vdW-DF predicts that TaTe₄W (Cmm2, no. 35) (cell parameters taken from WTiTe₄) has a density of states within about 0.2 eV of the Fermi level of 0.551 states/eV per atom. DFT (PBEsol) predicts that Pb₇S₆Se₂Sn (C2/m, no. 12) (-1% (100) biaxial strain) has a volume of 26 Å³ per atom. DFT (PBEsol) predicts that MnNi₂ (C2/m, no. 12) has a formation energy of -0.1 eV per atom. HSE06 hybrid DFT predicts that indium orthovanadate-III (+3% (001) biaxial strain) (remark: doubtful) has a hole mass (harmonic mean over directions) of 1.945 m_e. PET-OMat-S+D3(BJ) (machine-learned potential) predicts that In7GaN5As3 (P3m1) has a volume of 19 Å³ per atom. DFT-LDA gives Al₂Cu₄Y₃ (C2/m, no. 12) a density of states within about 0.2 eV of the Fermi level of 0.688 states/eV per atom. PET-OMat-S (machine-learned potential) predicts that LaScRh2Te2 (P-4m2) has an elastic constant C44 of 30.91 GPa, a Poisson's ratio (Hill average) of 0.310, a longitudinal speed of sound in a polycrystal of 4.370 km/s, a transverse speed of sound in a polycrystal of 2.295 km/s and an elastic Debye temperature of 267.2 K. OFR2 gives AgBaO₄P (P4̄2₁m, no. 113) a volume of 18 Å³ per atom. rVV10 predicts that ClITeZr (R3m, no. 160) (remark: doubtful: the cell is unstable against strain in DFT) has an elastic constant C11 of 56.87 GPa, an elastic constant C12 of 65.22 GPa, an elastic constant C13 of 14.09 GPa, an elastic constant C33 of 30.72 GPa and an elastic constant C44 of 7.57 GPa. vdW-DF3-opt2 predicts that InO₄W (Cmmm, no. 65) (+2% uniaxial deformation along [010]) has a density of states within about 0.2 eV of the Fermi level of 0.224 states/eV per atom. HSE06 hybrid DFT gives F₆MgV (C2/m, no. 12) (C2/m ordering, 56% unlike pairs) a density of 2.781 g/cm³, a mean distance to the nearest neighbour of 1.815 Å, a lattice constant a of 17.80 Å, a lattice constant b of 5.445 Å, a lattice constant c of 7.769 Å and a β of the conventional cell of 115.8 °. PBEsol+U predicts that InGaCrAlO6 (R3) (spins up-up-down) has a largest spin moment on one atom of 2.897 μB and an energy relative to the parallel start of -0.004 meV per Cr atom. r2SCAN meta-GGA predicts that CaS₄Sr₃ (P4/mmm, no. 123) has a bulk modulus of 54 GPa. r2SCAN meta-GGA gives LiHfIrSi (F-43m) a mean electron effective mass of 0.48 electron masses. DFT (PBEsol) gives CuSb₂Sn₆ (P6̄2m, no. 189) a volume of 25 Å³ per atom. HSE06 hybrid DFT predicts that CdPb₅Sn₂Te₈ (Cm, no. 8) has a calculated smallest direct gap of 1.087 eV.